Calculated properties

| compound | space group | case | theory | result |
|---|---|---|---|---|
| NaMn(CN)3 | R-3, no. 148 | (01-12) slab, terminated by Na (out of NaC) over N, C (out of NaC) and N | DFT (r2SCAN) | tensile surface stress averaged over directions 0.2 N/m |
| Pt3V2S8 | Pbam, no. 55 | (100) slab, terminated by S over Pt, S, S, V and S | DFT (r2SCAN) | theoretical gap at face 0.14 eV |